With r2SCAN+rVV10, we obtain for the reaction O-Y(C5H5)2* + O3 → O-Y(C5H5)(C5H5O3)* (oxidant's insertion; following O-H* + YCp3 → O-Y(C5H5)2* + CpH; the grafted Y is bonded to one O and one OH of the surface) on α-cristobalite SiO2(101) with 4.9 single silanols per nm² (1.63 nm² cell) a Bader charge of the reacting Y atom at the transition state of 2.07 e.